Calculated properties

According to revTPSS, cubic Heusler Mn3Ge (Fm-3m) (remark: doubtful: it includes the strain energy of another functional's geometry) has an energy per atom referenced to the P63/mmc structure of -74.84 meV atom⁻¹. According to PBE, Sr3Hf3Al16 (C2/m) (-2% biaxial strain in the (001) plane) has a d_max from Al to its first coordination shell of 3.349 Å and a strain perpendicular to the (001) plane of 2.751 %. According to PBEsol, Si2CGe (Cm) (+2% biaxial strain in the (001) plane) has a density of states within about 0.4 eV of the Fermi energy of 0.111 states/eV per atom and a ⟨σ∥⟩ (tension positive) of 4.402 GPa. At the vdW-DF level, CrFe3 (R-3m) (remark: not the ground state; doubtful: it includes the strain energy of another functional's geometry) shows a formation energy from the elements of 0.22 eV per atom. At the PBEsol level, Nb2AlN3 (P-6m2) shows a formation energy from the elements of -1.20 eV per atom. At the PBE level, MnCuZnAl (P4mm) (+2.25% shear strain between [100] and [001]) shows an average nearest-neighbor distance ⟨dNN⟩ of 2.582 Å, a shortest bond length from Mn to its first coordination sphere of 2.566 Å and a d_max from Mn to its first coordination shell of 2.763 Å. According to GFN1-xTB (tight binding), ZrSSe (P3m1) (-2.4% uniaxial strain along [11-20]) (remark: doubtful: it relaxed to a cell whose proportions differ from the given one's by over 8%) has a strain-induced change in total energy of 3.020 meV atom⁻¹ and a uniaxial stress (tension positive) of -1.768 GPa. According to rVV10, Ga2AlBN4 (Cm) (at 4.5 GPa) has a lattice parameter along the a axis of 13.11 Å, a unit-cell parameter b of 2.936 Å, a unit-cell parameter c of 5.252 Å, a D_calc of 4.185 g/cc, an average nearest-neighbor distance ⟨dNN⟩ of 1.685 Å and a shortest bond length from N to its first coordination sphere of 1.424 Å. At the MACE-MPA-0+D3(BJ) (machine-learned potential) level, In2GaAlO6 (P-6m2) (+1.6% uniaxial strain along [0001]) shows a strain-induced change in total energy of 1.932 meV atom⁻¹ and a uniaxial stress (tension positive) of 3.396 GPa. According to PBEsol, MgCdTe2 (P-4m2) has an energy per atom referenced to the R3m structure of 1.20 meV atom⁻¹. According to r2SCAN, MgCdSn2O6 (Cm) (-3% uniaxial strain along [100]) (remark: doubtful) has a reciprocal of the direction-averaged inverse hole effective mass of 4.802 m₀. According to HSEsol, ZrVN2 (P4/mmm) (remark: doubtful) has a maximum atom-resolved spin moment of 1.859 μB. At the PBE level, hexagonal diamond (carbon) (+2% biaxial strain in the (0001) plane, other dimensions held) shows a lowest zone-center optical phonon frequency (negative if imaginary) of 519.9 1/cm. At the rVV10 level, SrSnO2 (P4mm) shows a lowest zone-center optical phonon frequency (negative if imaginary) of 138.0 1/cm. At the PBE level, AlBN2 (P-4m2) (-2% biaxial strain in the (100) plane) shows a lowest zone-center optical phonon frequency (negative if imaginary) of 428.2 1/cm, an orientationally averaged electronic relative permittivity εr,∞ of 4.772 and a n_avg (long-wavelength limit, mean over directions) of 2.184. At the PET-OMat-S (machine-learned potential) level, CrNbVN3 (P-62m) shows a transverse elastic wave velocity in the polycrystal of 4.454 km s⁻¹ and a Debye temperature derived from elastic moduli of 685.4 K.